Simulation summary

Compound; System; Method; Remark; Core-level O 1s binding-energy shift (relative to its element's mean in the defect-free film) [eV]
amorphous oxide of In and Zn in the atomic ratio 5:1; "O atom (neighbours Zn at 1.97 Å (which has 4 O), In at 2.23 Å (5 O), In at 2.27 Å (5 O), In at 2.33 Å (6 O); 2.8 Å from the defect) at interstitial H (charge -1; as H on metal; nearest metals In at 1.7 Å, In at 1.8 Å, In at 2.7 Å, Zn at 3.4 Å and Zn at 3.6 Å)"; HSE06 ΔSCF on r²SCAN geometries; "not checked against measurements; a learned potential made the glass; usually not the lowest form at this charge; without the cell's charged background, about 0.2 eV higher per unit of positive charge"; -0.47